DFT results

## KYS2 (R-3m), -1.5% biaxial strain in the (0001) plane
PBE results
total energy per atom referenced to zero strain: 3.816 meV/atom
mean in-plane stress (negative in compression): -1.587 GPa

## Bi (P4/nmm), at 3 GPa
PBE results
calculated band gap: 0.0 eV
lab value: Bi (phase not stated): band gap 0.8 eV (monolayer, planar honeycomb bonded to SiC(0001), topologically nontrivial gap)

## NaMnSn₂F₁₁ (C2/m)
PBE+U results
lattice constant a: 9.255 Å
lattice parameter b: 6.847 Å
unit-cell parameter c: 7.854 Å
β (conventional cell): 115.8 degrees

## Sn₂SiGe₃ (P3m1), (0001) plane strained biaxially by -0.75%
r²SCAN results
volume per atom: 26 Å³ per atom